Simulation summary

| compound | space group | functional | remark | result |
|---|---|---|---|---|
| ordered Ag₂HgSnSe₀.₅S₃.₅ | P1, No. 1 | DFT-r2SCAN | - | density 5.669 g/cm3; mean nearest-neighbour distance 2.472 Å; unit-cell edge length a 6.818 Å; unit-cell edge length b 7.239 Å; lattice parameter c 8.151 Å; average distance between Se and its 4 nearest neighbours 2.646 Å |
| AgPd₃Fe | C2/m, No. 12 | DFT-PBEsol | doubtful: the cells may differ in a second way, such as a distortion that only some of them made, so their differences needn't come from the stated change | density 11.10 g/cm3; mean nearest-neighbour distance 2.630 Å; unit-cell edge length a 10.27 Å; unit-cell edge length b 2.753 Å; lattice parameter c 10.23 Å; lattice parameter β (conventional cell) 92.88 ° |
| Pt₃Pd₅Ru | Imm2, No. 44 | DFT-r2SCAN | - | density 15.08 g/cm3 |
| In₃Hg₂Li₃SeS₇ | P1, No. 1 | DFT-HSE06 | - | density 4.627 g/cm3; mean nearest-neighbour distance 2.471 Å; unit-cell edge length a 5.795 Å; unit-cell edge length b 5.816 Å; lattice parameter c 11.39 Å; average distance between Se and its 4 nearest neighbours 2.563 Å |
| ordered Nb₃Al₀.₅Ga₀.₅C | Amm2, No. 38 | DFT-r2SCAN | - | density 7.539 g/cm3; mean nearest-neighbour distance 2.289 Å; unit-cell edge length a 8.467 Å; unit-cell edge length b 3.264 Å; lattice parameter c 10.81 Å; average distance between Ga and its 8 nearest neighbours 2.719 Å |
| PbCGe₂Si₆ | Cm, No. 8 | DFT-r2SCAN | - | density 4.516 g/cm3; mean nearest-neighbour distance 2.225 Å; unit-cell edge length a 20.05 Å; unit-cell edge length b 3.785 Å; lattice parameter c 5.358 Å; lattice parameter β (conventional cell) 105.4 ° |
| Cu₄GaY₃O₈ | C2/m, No. 12 | DFT-r2SCAN | - | density 5.229 g/cm3; mean nearest-neighbour distance 1.912 Å; unit-cell edge length a 23.50 Å; unit-cell edge length b 3.412 Å; lattice parameter c 5.877 Å; lattice parameter β (conventional cell) 104.4 ° |
| Yb3GdCu8 | P-4m2 | DFT-PBEsol | - | density 10.44 g/cm3; mean nearest-neighbour distance 2.684 Å; unit-cell edge length a 5.125 Å; lattice parameter c 7.174 Å; average distance between Yb and its 16 nearest neighbours 3.027 Å; average distance between Gd and its 16 nearest neighbours 3.032 Å |
| Sn2PbCdTe4 | Cmmm | DFT-PBEsol | - | density 7.310 g/cm3; mean nearest-neighbour distance 3.073 Å; unit-cell edge length a 8.805 Å; unit-cell edge length b 12.48 Å; lattice parameter c 4.412 Å; average distance between Pb and its 6 nearest neighbours 3.209 Å |
| PtNi₂IrSc₂ | C2/m, No. 12 | DFT-r2SCAN | - | density 10.89 g/cm3; mean nearest-neighbour distance 2.601 Å; unit-cell edge length a 8.802 Å; unit-cell edge length b 4.833 Å; lattice parameter c 5.327 Å; lattice parameter β (conventional cell) 126.8 ° |
| Ag₂BeCl₄ | I4̄2m, No. 121 | DFT-PBEsol | - | density 3.518 g/cm3; mean nearest-neighbour distance 2.176 Å; unit-cell edge length a 5.936 Å; lattice parameter c 9.821 Å; average distance between Ag and its 4 nearest neighbours 2.542 Å |
| W₂C₃ | Imm2, No. 44 | DFT-r2SCAN | - | density 11.68 g/cm3; mean nearest-neighbour distance 1.916 Å; unit-cell edge length a 2.892 Å; unit-cell edge length b 2.927 Å; lattice parameter c 13.56 Å; avg. NN distance (C) 1.762 Å |
| ordered Bi₄Te₁.₅Se₀.₅S | Pm, No. 6 | r2SCAN+D3(BJ) | - | density 8.130 g/cm3; mean nearest-neighbour distance 2.982 Å; unit-cell edge length a 7.455 Å; unit-cell edge length b 4.315 Å; lattice parameter c 14.18 Å; lattice parameter β (conventional cell) 100.3 ° |
| Ir₃Mn | P6₃/mmc, No. 194 | DFT-r2SCAN | not the ground state | density 18.84 g/cm3; mean nearest-neighbour distance 2.664 Å; unit-cell edge length a 5.452 Å; lattice parameter c 4.324 Å; average distance between Mn and its 12 nearest neighbours 2.695 Å |
| Al₂Ga₄P₄SbAs | Cmmm, No. 65 | DFT-r2SCAN | - | density 4.979 g/cm3; mean nearest-neighbour distance 2.538 Å; unit-cell edge length a 5.270 Å; unit-cell edge length b 15.65 Å; lattice parameter c 5.284 Å; average distance between As and its 6 nearest neighbours 2.649 Å |
| Sn₄Pt₄PdNi₃ | Cm, No. 8 | DFT-r2SCAN | - | density 12.93 g/cm3; mean nearest-neighbour distance 2.589 Å; unit-cell edge length a 8.060 Å; unit-cell edge length b 7.746 Å; lattice parameter c 7.045 Å; lattice parameter β (conventional cell) 116.1 ° |